r2SCAN gives Rh5Ge (C2/m) an a-axis lattice constant of 4.667 Å, a b-axis length of 8.121 Å, a unit cell dimension c of 4.640 Å, a density of 11.76 g/cm^3, a mean nearest-neighbour distance of 2.675 Å and a conventional unit-cell parameter β of 109.4 degrees.
r2SCAN gives BaGa2Se4 (Cccm) (+0.75% biaxial strain in the (010) plane) an a-axis lattice constant of 6.349 Å, a b-axis length of 11.33 Å, a unit cell dimension c of 11.55 Å, a density of 4.738 g/cm^3, a mean nearest-neighbour distance of 2.558 Å and a shortest Ba–neighbor distance in the first coordination shell of 3.407 Å. When unstrained BaGa2Se4 (SrAl2Se4 type, Cccm) is measured, the density is 4.78 g/cm³ (directly measured density).
PBEsol gives ZrIrNiSn (R3m) (+1.2% uniaxial strain along [11-20]) an a-axis lattice constant of 4.509 Å, a unit cell dimension c of 11.03 Å, a density of 11.71 g/cm^3, a mean nearest-neighbour distance of 2.701 Å, a longest Zr–neighbour distance in the first coordination sphere of 3.220 Å and an average lateral strain of -0.487 %.
PBEsol gives Fe5CoRh2 (I4/mmm) an a-axis lattice constant of 5.785 Å, a unit cell dimension c of 5.806 Å, a density of 9.296 g/cm^3 and a mean nearest-neighbour distance of 2.508 Å.
r2SCAN gives KNaTl2Cl8 (I-4) an a-axis lattice constant of 6.768 Å, a unit cell dimension c of 14.97 Å, a density of 3.654 g/cm^3, a mean nearest-neighbour distance of 2.561 Å, a shortest K–neighbor distance in the first coordination shell of 3.103 Å and a longest K–neighbour distance in the first coordination sphere of 3.241 Å.
r2SCAN+rVV10 gives TlCrO2Cl2 (Pmm2) (spins alternating (001) planes) an a-axis lattice constant of 3.392 Å, a b-axis length of 3.951 Å, a unit cell dimension c of 8.124 Å, a density of 5.479 g/cm^3 and a mean nearest-neighbour distance of 2.197 Å.
r2SCAN predicts that In3Al2As2Sb3 (R3m) (-2% biaxial strain in the (0001) plane) has an a-axis lattice constant of 4.296 Å, a unit cell dimension c of 54.82 Å, a density of 5.194 g/cm^3, a mean nearest-neighbour distance of 2.639 Å, a shortest Sb–neighbor distance in the first coordination shell of 2.659 Å and a longest Sb–neighbour distance in the first coordination sphere of 2.798 Å.
HSE06 predicts that 15R-zinc(II) sulfide (-1.5% uniaxial strain along [0001]) has an a-axis lattice constant of 3.855 Å, a unit cell dimension c of 46.34 Å, a density of 4.069 g/cm^3, a mean nearest-neighbour distance of 2.340 Å, a shortest Zn–neighbor distance in the first coordination shell of 2.338 Å and a longest Zn–neighbour distance in the first coordination sphere of 2.349 Å. Measurements on unstrained ZnS (15R, R3m) find a = 3.82, c = 46.8 Å (hexagonal axes). Measurements on unstrained ZnS (hexagonal, P63mc) find a density of 4.087 g/cm³ (298 K).
r2SCAN predicts that Mo3Si4C7 (R3m) (at 5 GPa) has an a-axis lattice constant of 3.081 Å, a unit cell dimension c of 56.87 Å, a density of 5.161 g/cm^3, a mean nearest-neighbour distance of 1.902 Å, a shortest C–neighbor distance in the first coordination shell of 1.852 Å and a longest C–neighbour distance in the first coordination sphere of 2.095 Å.
r2SCAN predicts that Cu2GaAlO4 (P-3m1) (-0.8% biaxial strain in the (0001) plane) has an a-axis lattice constant of 2.884 Å, a unit cell dimension c of 11.44 Å, a density of 5.800 g/cm^3, a mean nearest-neighbour distance of 1.881 Å, a shortest Ga–neighbor distance in the first coordination shell of 1.965 Å and a longest Ga–neighbour distance in the first coordination sphere of 1.965 Å.
PBEsol gives La2CoO4 (Cmce) (no spin) an a-axis lattice constant of 5.386 Å, a b-axis length of 12.23 Å, a unit cell dimension c of 5.386 Å, a density of 7.506 g/cm^3 and a mean nearest-neighbour distance of 2.087 Å. Experimentally, La2CoO4 (distorted K2NiF4 type, Cmce) has a = 3.896, c = 12.66 Å (pseudo-tetragonal cell, on the paper's own axes).
HSE06 predicts that CsLiCdSe2 (C2) has an a-axis lattice constant of 6.238 Å, a b-axis length of 6.237 Å, a unit cell dimension c of 8.087 Å, a density of 4.691 g/cm^3 and a mean nearest-neighbour distance of 2.902 Å.